Compound & Case & Theory & Remark & Trap charge state in equilibrium with E$_{F}$ at E$_{v}$ of 4H-SiC [e] & Stable charge state at the CBM of 4H-SiC [e] \\
\hline
O vacancy with added H near the interface of SiO2 on the polar faces of 4H-SiC & in a-SiO$_{2}$ 0.9 Å from interface 1, the Si-face 4H-SiC(0001)/a-SiO$_{2}$ interface & TASK & one site in one model; shallow levels aren't counted; the passivant doesn't stay bonded at the defect & 1 & -1 \\